Calculated properties

When a rhombohedral HgCdSeTe(112̄0) slab (R3m, No. 160) (8.9 Å film) is calculated with AM05, the conduction band minimum below the vacuum level is 4.17 eV.
When the (11-20) surface of CdZnS2 (P3m1) (7.9 Å film) is calculated with r2SCAN, the VBM depth below vacuum is 6.38 eV.
When a rhombohedral ordered Sr₀.₂₅Ca₀.₇₅O(112̄0) slab (R3̄m, No. 166) (3.4 Å film) is calculated with rigid-ion Morse (force field), the E_surf is 1.26 J/m^2.
We ran PBEsol on monoclinic ordered In₀.₄Ga₀.₆As (C2, No. 5) and found that its volume is 24.7 A^3/atom.
We ran PET-OMAD-S (machine-learned potential) on a neutral Te antisite on the Se site (TeSe) (site 2 of 3) in monoclinic ordered GeSe₀.₅Te₀.₅ (Cm, No. 8) (36-atom cell, from the pure elements) and found that its formation energy is 0.31 eV.
When the (010) surface of cotunnite-type CaH2 (Pnma) (7.1 Å film) is calculated with PBE0@PBE (remark: doubtful: the step to a band edge, which was taken from another method's bands, may not hold here), the conduction band minimum below the vacuum level is 0.71 eV.
We ran SevenNet-0 (machine-learned potential) on monoclinic Al₂Sc₂SiO₈ (Cm, No. 8) and found that its heat of formation is -3.03 eV atom⁻¹.
When an orthorhombic SnCs₂Br₂I₄(110) slab (Imm2, No. 44) (13.7 Å film) is calculated with PBE, the VBM depth below vacuum is 5.79 eV.